## 8-formula-unit anatase TiO2 cell containing 1 La_Ti and 1 F_O, most stable configuration found, fully relaxed cell, monoclinic Cm, parent anatase axes with a ≤ b, monodomain, constant strain, T = 0 K
DFT (LDA) results
remark: the same calculation in r2SCAN+rVV10 missed its lab check; functionals give different space groups; the cell is polar, so this may be a frozen ferroelectric's response
ε_r along b between E = −1 and +1 MV/cm: 74.0
induced dipole moment per unit volume along b in a 1 MV/cm field: 6.47 μC/cm²
stored energy density at 1 MV/cm along the b axis: 3.05 J/cm³

## 6-atom Ag cluster on clean beta-phase Si3N4(0001), before reaction with the surface
DFT-PBEsol results
remark: the same calculation in r2SCAN+rVV10 missed its lab check; the surface is metastable, as it has a lower form; the flat form isn't level
energy of the heaped or upright form less the flat-lying form: -0.20 eV

## uncovered (110) face of tungsten, Co atom (in C6H5CoO; bonded to 6 C, and to 3 W of the surface) of the adsorbed product of the step CoCp(CO)2 → Co(C5H5)(CO)* + CO*, adsorption density 0.88 nm⁻²
r2SCAN ΔSCF on r2SCAN+rVV10 geometries results
remark: its lab check passed, but had no case like this; its calibration, in a metal, may not carry over; the product may have lower forms; less sure for a transition metal in a compound
Co 2p3/2 core-level binding energy relative to E_F (calibrated against one experimental peak): 778.99 eV

## monoclinic HfO2, Sr(Hf), total magnetization (μB): 2 for q = +2, 1 for q = +1, metastable minimum for q = +2
hybrid DFT (HSE06) results
remark: the host also self-traps holes; from an extrapolated curve; such barriers missed their lab check, and real ones can be far lower
classical hole capture barrier at charge +1 from the configuration coordinate diagram: 0.19 eV
Marcus barrier for hole capture in charge state +1: 0.21 eV

## neutral C atom interacting with a neutral Ti atom in vacuum, lowest electronic state found, relative to the separated-atom limit
scalar-relativistic MP2 results
remark: not checked against measurements
interatomic potential at 0.35 Å: 842.6 eV
interatomic potential at 0.4 Å: 607.3 eV
interatomic potential at 0.45 Å: 451.8 eV
interatomic potential at 0.5 Å: 341.5 eV
interatomic potential at 0.6 Å: 193.1 eV
interatomic potential at 0.7 Å: 106.5 eV

## non-crystalline Al2O3 carrying 7.2 OH per nm² of surface, C atom (bonded to 3 H and N; one of 2 alike) of intact adsorbed HNMe2, adsorption density 0.90 nm⁻²
r2SCAN ΔSCF on r2SCAN+rVV10 geometries results
remark: not checked against measurements; one small patch, and a learned potential made the glass; the surface is metastable, as it has a lower form
core-level C 1s binding-energy shift (relative to C bonded to 3 H and N in gaseous HNMe2): 0.04 eV
initial-state part of the C 1s shift (relative to C bonded to 3 H and N in gaseous HNMe2): 1.08 eV
final-state (screening) part of the C 1s shift (relative to C bonded to 3 H and N in gaseous HNMe2): -1.04 eV

## a-InGaZnO4 obtained at a quenching rate of 270 K ps⁻¹, O atom (bonded to 2 Ga and 1 Zn; 3.57 Å from the defect) at an O vacancy (charge +2; the missing O was bonded to 1 In and 2 Zn; nearest metals Zn at 1.9 Å, Zn at 2.3 Å, In at 2.4 Å, Zn at 3.3 Å and In at 3.3 Å)
DFT (r2SCAN) results
remark: such values missed their lab check; a learned potential made the glass
nuclear quadrupole coupling constant C_Q of ¹⁷O: 4.70 MHz
asymmetry parameter η of the electric field gradient tensor: 0.49

## monoclinic P21/c Hf0.5Zr0.5O2 with 6.25% cation-site Sm doping and 1.56% of O sites vacant for charge compensation, fully relaxed, single Hf15Zr15Sm2O63 SQS
r2SCAN+rVV10 results
effective coordination number of Sm: 6.8
d_mean(Sm), bond length: 2.314 Å
effective coordination number of Hf: 6.6
d_mean(Hf), bond length: 2.124 Å
effective coordination number of Zr: 6.6
d_mean(Zr), bond length: 2.139 Å

## reaction Ru(tmm)* → Ru(CH2C(CH)CH2)* + H* on Ru(0001), tmm: trimethylenemethane
harmonic transition-state theory on r2SCAN+rVV10//rev-vdW-DF2 results
remark: the same calculation in rev-vdW-DF2 missed its lab check on barriers
lg(k_fwd/s⁻¹) at 200 °C: 8.7
lg(k_fwd/s⁻¹) at 300 °C: 9.4
lg(k_fwd/s⁻¹) at 400 °C: 10.0
log₁₀(k_−1/s⁻¹), reverse step, per site with θ = 1 for each reacting adsorbate, T = 300 °C: 5.9

## rearranged form of bare β-Ga2O3(010), after adsorbing 5.1 HCl per nm², reaction HCl(g) → HCl(surface, split or whole), 1.37 nm² cell
r2SCAN+rVV10 results
remark: not checked against measurements; a rebuilt layer, which a real surface needn't reach
mean energy of reaction for building up this coverage from zero: -2.25 eV
mean reaction energy between 2.9 nm⁻² and this coverage: -1.98 eV

## 8-formula-unit anatase TiO2 cell containing 2 La_Ti and 2 F_O, lowest-energy configuration in the search, zero-stress geometry, symmetry P-1
r2SCAN+rVV10 results
remark: not checked against measurements; the anatase cell is partly reconstructed
effective coordination number of La: 6.8
Δr_max(La) from the ideal site: 0.65 Å
Δr_max(O) from the ideal site: 1.14 Å
Δr_max(F) from the ideal site: 0.93 Å

## a parallel bilayer of GaS on H-MoTe2 in AbA CaaC stacking, sites lettered from the bottom, anions in capitals, strained to a common lattice
rev-vdW-DF2 results
remark: not checked against measurements
vacuum-aligned VBM (upper-side vacuum): -5.096 eV
conduction band edge with respect to the vacuum level above the slab: -4.051 eV

## H interstitial in amorphous In-Zn-O (In:Zn = 5:1), E_F − E_CBM = 0, Δμ = 0 with respect to ½H2
HSE06 (relaxed in HSE06) results
remark: a learned potential made the glass; not checked against measurements; some of its traps are shallow in r2SCAN, and may ionise in a larger cell
standard deviation of the defect formation energy across sites (q = -1): 0.47 eV

## gas-phase dissociative ionization e⁻ + Ru(chd)(CO) → Ru(chd) + CO⁺ + 2 e⁻, chd: 1,3-cyclohexadiene
B2GP-PLYP-D3(BJ)//ωB97X-D3(BJ) results
remark: not checked against measurements
thermochemical threshold E_th(0 K): 16.54 eV

## bare buckled-dimer Si(100), p(2×2) cell, following chlorine adsorption to 13.5 × 10¹⁴ cm⁻², surface area of 1.18 nm² per cell
r2SCAN+rVV10 results
remark: a rebuilt layer, which a real surface needn't reach; this method missed its lab check on level shifts
HOMO level of the slab relative to vacuum: -6.35 eV
conduction band edge position of the slab vs. vacuum: -4.77 eV

## molybdenum atom replacing tungsten in a free-standing 2H-WTe2 monolayer
hybrid DFT (HSE06) results
remark: a lower bound, as the guest's own compounds aren't counted; not checked against measurements
formation energy at q = 0 under tungsten-rich conditions with body-centered cubic molybdenum as the Mo source: -0.62 eV
formation energy at q = 0 under tellurium-rich conditions with body-centered cubic molybdenum as the Mo source: -1.01 eV

## a-InGaZnO (In:Ga:Zn = 1:3:6), Ga atom (with a share of the trapped electrons; neighbours O at 1.88, 1.93 and 1.97 Å; nearest metal Zn at 2.97 Å; 1.75 Å from the defect) at an O vacancy (charge 0; the missing O was bonded to 1 In, 1 Ga and 1 Zn; nearest metals Ga at 1.7 Å, In at 1.8 Å, Zn at 2.5 Å, Zn at 3.3 Å and Zn at 3.5 Å)
HSE06 ΔSCF on r2SCAN geometries results
remark: not checked against measurements; a learned potential made the glass
Ga 2p core-level binding energy shift relative to the Ga average in the defect-free film: -0.40 eV

## gas-phase electron-impact dissociative ionization e + AsCl2(SH) → AsCl(SH)⁺ + Cl + 2e
r2SCAN-D4//ωB97X-D3(BJ) results
remark: not checked against measurements
thermochemical threshold E_th(0 K): 11.12 eV

## amorphous InZnO_x (In/Zn = 2/1), O atom (bonded to 1 In and 2 Zn at 1.86 to 2.10 Å), pristine, quenched model 2
LAK on r2SCAN geometries results
remark: such values missed their lab check; a learned potential made the glass
nuclear quadrupole coupling constant C_Q of ¹⁷O: 4.29 MHz

## clean Si(001)-(2×1), reaction SiH4(g) → SiH3* + H* (dissociative adsorption; SiH3 goes to the C atom and H to the Si atom) at the two atoms of one dimer (bare Si and bare C), A = 2.36 nm² per surface cell
transition-state theory on RPBE//r2SCAN+rVV10 results
remark: r2SCAN+rVV10 missed its lab check on barriers
log10(rate/s⁻¹) per free site from the gas at 1 Torr, 400 °C: -0.1
log10(rate/s⁻¹) per free site from the gas at 1 Torr, 600 °C: 0.6
log10(rate/s⁻¹) per free site from the gas at 1 Torr, 800 °C: 1.0
log10(rate/s⁻¹) per free site from the gas at 1 Torr, 1000 °C: 1.4

## cuprite (Cu2O), Cd(Cu), best-case growth conditions for incorporation, μ_Cd = -0.95 eV and μ_Cu = 0 eV with the elemental standard states as zero
r2SCAN with HSE06 band edges results
remark: not converged with the cell's size; not checked against measurements
energy of formation for net charge +1 with the electron chemical potential at the VBM: 0.33 eV
energy of formation for net charge 0 with the electron chemical potential at the VBM: 1.57 eV
energy of formation for net charge -1 with the electron chemical potential at the VBM: 3.35 eV
defect formation energy E^f for a mid-gap Fermi level: 1.34 eV

## gas-phase reaction Sn(hmds)2 + NH3 → Sn(NH2)(hmds) + SiMe3(NHSiMe3), hmds: bis(trimethylsilyl)amido
transition-state theory on PBE0-D3(BJ) results
remark: not checked against measurements; the saddle lies below the separated products; the barrier from the reactants' complex may be much higher
log10 of the pseudo-first-order rate constant in s⁻¹ at 100 Pa of co-reactant and 200 °C: 1.5
log10 of the pseudo-first-order rate constant in s⁻¹ at 100 Pa of co-reactant and 300 °C: 1.6
log10 of the pseudo-first-order rate constant in s⁻¹ at 100 Pa of co-reactant and 400 °C: 1.7

## GaN (wurtzite), Li content 4.17% and Hf content 8.33% of cation sites, cell and ions relaxed to zero stress, one Ga42Hf4Li2N48 SQS cell, single ferroelectric domain
DFT (r2SCAN) results
remark: the same calculation in r2SCAN+rVV10 missed its lab check
piezoelectric strain coefficient d33: 4.0 pm/V
piezoelectric strain coefficient d31: -1.8 pm/V
piezoelectric strain coefficient d15: -3.1 pm/V
d33,f (clamped film, along c): 2.84 pm/V

## non-crystalline SiO2 with 4.1 surface OH groups per square nanometer, reaction O-H* + Hf(NEtMe)4 → O-Hf(NEtMe)3* + HNEtMe (Hf(NEtMe)4 = tetrakis(ethylmethylamido)hafnium) at a full inhibitor layer of (dimethylamino)trimethylsilane (bound by SiMe3(NMe2) + H* → SiC3H9* + C2H7N; 2.8 per nm²), 10 Pa gas pressure, 1.45 nm² cell
transition-state theory on optB88-vdW//r2SCAN+rVV10 results
remark: not checked against measurements; an unconfirmed saddle; one patch of a glass that a learned potential made; the slab has a lower form; with estimated vibrations
activation energy of the reaction from the adsorbed state, from the local Arrhenius slope at 250 °C: 1.86 eV
decadic logarithm of the rate coefficient in s⁻¹ for reaction out of the adsorbed state at 250 °C: -9.2
common logarithm of the rate coefficient for the reverse process (per second) at 250 °C: 8.0
log10 of the reaction probability per surface collision at 250 °C: -20.4